Calculated properties

transition-state theory on ωB97M-V//r2SCAN+rVV10 gives the reaction Ru(dmbd)(CO)3 → Ru(dmbd)(CO)2* + CO (Ru(dmbd)(CO)3 = tricarbonyl(2,3-dimethylbutadiene)ruthenium) on a-HfO$_{2}$ with 6.7 F/nm² (1.19 nm² supercell, gas pressure 10 Pa) (remark: r2SCAN+rVV10 missed its lab check on sticking probabilities; one patch of a glass that a learned potential made; the slab has a lower form) an Arrhenius activation energy E$_{a}$ with the adsorbed state as initial state, T = 250 °C of 1.21 eV, a log10(k/s⁻¹) from the adsorbed state at 250 °C of 1.6, a log10 of the rate constant of the reverse reaction in s⁻¹ at 250 °C of 8.0 and a log10 of the reaction probability per impingement at T = 250 °C of -7.0.